Simulation summary

Ba5Si4 [C2/m] by r²SCAN => reflectance (450 nm) 40 %, reflectance (550 nm) 42 %, reflectance (633 nm) 41 %, reflectance (650 nm) 41 %
YTi2Ni9 [P4/mmm] by r²SCAN => reflectance (450 nm) 64 %, reflectance (550 nm) 64 %, reflectance (633 nm) 64 %, reflectance (650 nm) 65 %
BaCuBiAs [P4/nmm] by r²SCAN+rVV10 => reflectance (450 nm) 34 %, reflectance (550 nm) 39 %, reflectance (633 nm) 56 %, reflectance (650 nm) 60 %
YGaSn [P3m1] by r²SCAN => reflectance (450 nm) 52 %, reflectance (550 nm) 49 %, reflectance (633 nm) 51 %, reflectance (650 nm) 52 %
WCoNiRu [Pmmm] by r²SCAN => reflectance (450 nm) 64 %, reflectance (550 nm) 64 %, reflectance (633 nm) 66 %, reflectance (650 nm) 66 %
Ag3F2 [I4/mmm] by r²SCAN => reflectance (450 nm) 19 %, reflectance (550 nm) 14 %, reflectance (633 nm) 11 %, reflectance (650 nm) 18 %
CuAu5 [Cmmm] by r²SCAN => reflectance (450 nm) 46 %, reflectance (550 nm) 57 %, reflectance (633 nm) 74 %, reflectance (650 nm) 79 %
Ca4Au5Ge2 [P2/m] by r²SCAN => reflectance (450 nm) 46 %, reflectance (550 nm) 51 %, reflectance (633 nm) 53 %, reflectance (650 nm) 53 %
IrPtZnGa [Pmmm] by r²SCAN => reflectance (450 nm) 48 %, reflectance (550 nm) 51 %, reflectance (633 nm) 53 %, reflectance (650 nm) 54 %
YbPdAl2 [Cmcm] by r²SCAN => reflectance (450 nm) 49 %, reflectance (550 nm) 52 %, reflectance (633 nm) 56 %, reflectance (650 nm) 58 %
FeCoGa2 [P4/mmm] by r²SCAN => reflectance (450 nm) 42 %, reflectance (550 nm) 41 %, reflectance (633 nm) 50 %, reflectance (650 nm) 51 %
CaTi2Al20 [Fd-3m] by r²SCAN => reflectance (450 nm) 70 %, reflectance (550 nm) 71 %, reflectance (633 nm) 73 %, reflectance (650 nm) 73 %
LaYAg [I4mm] by r²SCAN => reflectance (450 nm) 54 %, reflectance (550 nm) 58 %, reflectance (633 nm) 61 %, reflectance (650 nm) 61 %
Hf3AlN [Cmcm] by r²SCAN => reflectance (450 nm) 45 %, reflectance (550 nm) 48 %, reflectance (633 nm) 49 %, reflectance (650 nm) 49 %
Mg4Pt2Au3 [C2/m] by r²SCAN => reflectance (450 nm) 56 %, reflectance (550 nm) 64 %, reflectance (633 nm) 72 %, reflectance (650 nm) 72 %
Pa6C5H [C2/m] by r²SCAN => reflectance (450 nm) 46 %, reflectance (550 nm) 50 %, reflectance (633 nm) 49 %, reflectance (650 nm) 48 %
TiTaB4 [Immm] by r²SCAN => reflectance (450 nm) 45 %, reflectance (550 nm) 54 %, reflectance (633 nm) 60 %, reflectance (650 nm) 60 %
Sb2Te3 [Fdd2] by r²SCAN+rVV10 => reflectance (450 nm) 66 %, reflectance (550 nm) 66 %, reflectance (633 nm) 64 %, reflectance (650 nm) 64 %
Ti4FeCo [P4/mmm] by r²SCAN => reflectance (450 nm) 52 %, reflectance (550 nm) 56 %, reflectance (633 nm) 56 %, reflectance (650 nm) 57 %
Mg3NiPd2 [P4/mmm] by r²SCAN => reflectance (450 nm) 50 %, reflectance (550 nm) 57 %, reflectance (633 nm) 66 %, reflectance (650 nm) 67 %
Sr2AuAl7 [P4mm] by r²SCAN => reflectance (450 nm) 59 %, reflectance (550 nm) 60 %, reflectance (633 nm) 60 %, reflectance (650 nm) 60 %
CaYAg10 [Pmmm] by r²SCAN => reflectance (450 nm) 61 %, reflectance (550 nm) 77 %, reflectance (633 nm) 81 %, reflectance (650 nm) 81 %
ZrMoP [P-62m] by r²SCAN => reflectance (450 nm) 51 %, reflectance (550 nm) 54 %, reflectance (633 nm) 53 %, reflectance (650 nm) 52 %
Ba4Mg3Ag [P4/mmm] by r²SCAN => reflectance (450 nm) 51 %, reflectance (550 nm) 48 %, reflectance (633 nm) 41 %, reflectance (650 nm) 40 %
Sr2In2Bi2P [C2/m] by r²SCAN+rVV10 => reflectance (450 nm) 49 %, reflectance (550 nm) 49 %, reflectance (633 nm) 53 %, reflectance (650 nm) 54 %
CoAu3Al6 [P3m1] by r²SCAN => reflectance (450 nm) 54 %, reflectance (550 nm) 54 %, reflectance (633 nm) 51 %, reflectance (650 nm) 51 %
LaY4P5 [Immm] by r²SCAN => reflectance (450 nm) 34 %, reflectance (550 nm) 33 %, reflectance (633 nm) 36 %, reflectance (650 nm) 36 %
B2 NiBe by r²SCAN => reflectance (450 nm) 54 %, reflectance (550 nm) 58 %, reflectance (633 nm) 58 %, reflectance (650 nm) 58 %
Sr2SnBi2 [P4/mbm] by r²SCAN+rVV10 => reflectance (450 nm) 43 %, reflectance (550 nm) 46 %, reflectance (633 nm) 44 %, reflectance (650 nm) 43 %
Ba2Pd4GeBi3 [P-4m2] by r²SCAN+rVV10 => reflectance (450 nm) 30 %, reflectance (550 nm) 45 %, reflectance (633 nm) 59 %, reflectance (650 nm) 60 %
ScZrCr4 [I-4m2] by r²SCAN => reflectance (450 nm) 49 %, reflectance (550 nm) 51 %, reflectance (633 nm) 53 %, reflectance (650 nm) 53 %
RuPt3 [P4/mmm] by r²SCAN => reflectance (450 nm) 73 %, reflectance (550 nm) 75 %, reflectance (633 nm) 78 %, reflectance (650 nm) 79 %